DFT results

hydroxylated wurtzite ZnO(0001) (5.6 bridging OH/nm²), surface Zn atom (bonded to 4 O; 1.4 Å below the surface's top heavy atom; one of 6 alike) / PBEsol ΔSCF on r²SCAN+rVV10 geometries (remark: the slab has an unscreened polarization field; its calibration, in a metal, may not carry over) / zinc 2p3/2 ionisation energy referred to the vacuum level and calibrated against one measured line 1024.34 eV
O-covered TiN(111) (1 ML O in the sites the next N layer would occupy), 1/3 of the O carrying H, reaction O-H* + TiCl4 → O-TiCl3* + HCl, 0.93 nm² cell, gas at 10 Pa / transition-state theory on r²SCAN+rVV10 (remark: this method missed its lab check on sticking probabilities; a structure isn't fully relaxed) / log10 of the net rate per site in s⁻¹ at 150 °C, ignoring competing reactions 4.1 / log10 of the net rate per site in s⁻¹ at 250 °C, ignoring competing reactions 3.5 / log10 of the net rate per site in s⁻¹ at 350 °C, ignoring competing reactions 3.1 / log10 of the net rate per site in s⁻¹ at 450 °C, ignoring competing reactions 2.7
the aqueous equilibrium C4H4O4 ⇌ C4H3O4⁻ + H⁺, ligand, in any protonation state: maleate / ωB97M-V/SMD//B3LYP-D4 with 12 explicit outer waters plus a DLPNO-CCSD(T) correction found without them (remark: the method's mean absolute error on like measurements is 1.0 log units) / pKa (25 °C) 2.8
intermetallic Mg2Cu [Fddd], (011) top surface, current in that plane and perpendicular to [100], single crystal with fully diffuse surfaces, with a the shortest axis and c the longest / r²SCAN + a Boltzmann size-effect model (remark: not checked against measurements; its bulk resistivity comes from a calculation that missed its lab check) / line resistivity at 295 K (5 nm CD, aspect ratio 1) 36.8 μΩ-cm / line resistivity at 295 K (10 nm CD, aspect ratio 1) 22.5 μΩ-cm / line resistivity at 295 K (20 nm CD, aspect ratio 1) 15.0 μΩ-cm
NH3-assisted Hf-O hydrolysis step in aqueous etching of HfO2 (modeled by the Hf(OH)3-OHf(OH)3 cluster), 3 further explicit waters, etchant at 1 mol/L, hydrolysis / ωB97M-V/C-PCM//B3LYP-D4 (remark: this method missed its lab check; the metal has fewer neighbors than in many solids, so may react far more easily than its film; the metal may hold too few waters; ωB97M-V's barriers on metals are below measured ones; forms with a further bridge, which can be much lower, were left out) / Gibbs free energy barrier at 25 °C (largest rise from the reactants or any preceding minimum) 69.4 kJ mol⁻¹ / base-10 logarithm of the per-bond Eyring rate in s⁻¹ at 25 °C and an etchant concentration of 1 mol L⁻¹ 0.6
bare amorphous InGaZnO4 substrate, F atom (bonded to W, and to Zn of the surface) of intact adsorbed WF6, coverage 0.86 per nm² / r²SCAN on r²SCAN+rVV10 geometries (remark: one small patch, and a learned potential made the glass; partly dissociated, with a bond stretched by over 18%; a bond of the surface opens) / Bader effective charge of fluorine in the ground state -0.73 e / final-state partial charge on F from Bader analysis, including the charge of the core hole -0.05 e / core-hole-induced increase in the adsorbate's Bader electron count (overestimates CT) 0.16
adsorbed CH3F on bare W(110), coverage 0.88 per nm², intact / r²SCAN+rVV10 (remark: this method missed its lab check) / adsorption energy E_ads (negative = exothermic) -0.47 eV
(-111)-oriented monoclinic HfO2 after surface hydroxylation (2.3 × 10¹⁴ terminal and 2.3 × 10¹⁴ bridging OH groups/cm²), surface O atom (bonded to H, O and Hf; donating an H bond to F; 0.2 Å below the adsorbate-free surface's top heavy atom) beside reacted XeF2 (split into Xe (on Hf) and 2 × F (on Hf)), coverage 0.76 per nm² / r²SCAN ΔSCF on r²SCAN+rVV10 geometries (remark: its lab check passed, but had no case like this; other products may be lower) / O 1s XPS shift due to initial-state effects, measured from the substrate's own peak 3.24 eV
alpha-alumina, complex formed by N incorporated on the O sublattice and C incorporated on the Al sublattice, charge -1, spin 1/2, about C1 symmetry, nucleus: Al with 6 O at 1.75 to 2.13 Å, 3.12 Å from the atom with the most spin / DD-PBE0 on HSE06 geometries (remark: this charge is never the stable one) / spin-up minus spin-down electron count in the atom's Voronoi cell 0.007 electrons
rhodium (Rh) [Fm-3m], substitutional Mo solute on the Rh site at a coherent (111) twin boundary / PBEsol on r²SCAN geometries (remark: not checked against measurements) / segregation energy at the site closest to the fault plane (negative = bound) -0.071 eV / segregation energy at the lowest-energy site near the fault (negative = bound) -0.095 eV
amorphous In2O3, O atom (bonded to 4 In; 3.43 Å from the defect) at an O vacancy (charge 0; the missing O was bonded to 3 In; nearest metals In at 1.8 Å, In at 1.8 Å, In at 2.5 Å, In at 3.4 Å and In at 3.7 Å) / r2SCAN (remark: such values missed their lab check; a learned potential made the glass) / ¹⁷O QCC (C_Q) -2.86 MHz / quadrupolar asymmetry 0.33
the aqueous cleavage of the Si-Br bond of SiH2(SiH3)-Br (a cluster model of silicon after a halogen's etch) by HF, 3 further explicit waters, etchant at 1 mol/L, associative path / r²SCAN-D4/SMD//B3LYP-D4 (remark: this method missed its lab check; no saddle was found, so a constrained structure stands in for it) / G(TS2) − G(separated reactants) for the Si–Br bond-breaking step at 25 °C 32.6 kJ mol⁻¹
bare Mo(110), full inhibitor layer of butyltrihydroxysilane (bound by Si(nBu)(OH)3 → SiC4H11O3* + ½ H2), 1.54 nm² cell, 5.2 molecules per nm² / rev-vdW-DF2//r²SCAN+rVV10 (remark: r2SCAN+rVV10 missed its lab check on layers' densities and losses; its electronic state is in doubt) / mean energy of reaction per molecule -2.39 eV
Co(CO)4(g) + 2/3 Si3H8(g) → CoSi2(s) + 4 CO(g) + 8/3 H2(g) / rev-vdW-DF2 (remark: this method missed its lab check, putting depositions too far uphill) / ΔEel for the reaction 0.46 eV / reaction free energy ΔG(T = 200 °C, pi = 1 bar for each gas) -2.56 eV / reaction free energy ΔG(T = 300 °C, pi = 1 bar for each gas) -3.13 eV / reaction free energy ΔG(T = 400 °C, pi = 1 bar for each gas) -3.69 eV
low-cristobalite SiO2 (101) facet terminated by single silanols at 4.9/nm², surface O atom (bonded to Si, and to Al of the adsorbate; level with the adsorbate-free surface's top heavy atom) beside reacted Al(NMe2)3 (turned into C6H19AlN3 (with H from the slab, on O)), coverage 0.61 per nm² / r²SCAN on r²SCAN+rVV10 geometries (remark: other products may be lower) / Bader effective charge of oxygen in the ground state -1.62 e / final-state partial charge on O from Bader analysis, including the charge of the core hole -0.89 e
CuAu-type In0.5Ga0.5As, Ir incorporated on the Ga sublattice, net spin 1 μB at charge +1 and 2 μB at charge 0 / DD-r²SCAN + one-dimensional multiphonon theory with HSE06 coupling (remark: the spin is unsure; other routes probably dominate; such values missed their lab check badly, and real capture can be far faster) / σn(T = 300 K) for direct multiphonon capture of an electron at a defect of charge +1 2.3e-21 cm²